Calculated properties

Na3Mn2SbO6 (space group C2/m)
functional: r2SCAN+U
Debye mean of the sound speeds: 3.90 km/s
highest sound speed in any direction: 6.82 km/s
lowest sound speed in any direction: 3.03 km/s
acoustic impedance of a polycrystal: 28.9 MRayl
least lattice thermal conductivity at 300 K by Cahill's model: 1.20 W/(m K)

kesterite-type CZSiS
functional: DFT-r2SCAN
Debye mean of the sound speeds: 3.43 km/s
highest sound speed in any direction: 6.24 km/s
lowest sound speed in any direction: 2.44 km/s
acoustic impedance of a polycrystal: 23.7 MRayl
least lattice thermal conductivity at 300 K by Cahill's model: 0.87 W/(m K)